Calculated properties

compound	symmetry	case	theory	remark	result
tetragonal Au2VTa5	P-4m2	-	r²SCAN	-	average DOS within approximately ±0.4 eV of the Fermi level 0.911 states/eV per atom; spin polarization near the Fermi level 15.40 %; maximum atom-resolved spin moment 1.485 Bohr magnetons
PtIn2	Fm-3m	-	MACE-MPA-0 (machine-learned potential)	-	heat of formation -0.5 eV atom⁻¹
monoclinic Zn2NiCuGe	P2/c	superlattice period 2 + 2	SOGGA11	-	average DOS within approximately ±0.4 eV of the Fermi level 0.274 states/eV per atom
cubic ZnCo4Hf	F-43m	-	PBEsol	doubtful	magnetization M 0.5 Bohr magnetons per atom
monoclinic CdMgTeSe	Cm	superlattice period 4 + 4	PBEsol	-	volume per atom 24 Å³ per atom
tetragonal Ag4CaBaGe4	P4/mmm	superlattice period 1 + 1	PBEsol	-	volume per atom 21 Å³ per atom
monoclinic AgCuO3	P2	superlattice period 2 + 2	r²SCAN	-	density 6.506 g/cm3; ⟨dNN⟩ 1.877 Å; unit-cell parameter a 7.962 Å; unit-cell edge length b 3.586 Å; c-axis length 8.014 Å; lattice angle β of the conventional cell 101.7 deg
SrNiCuAu	Pm	1 + 1 superlattice	PET-OMat-S (machine-learned potential)	-	volume per atom 21 Å³ per atom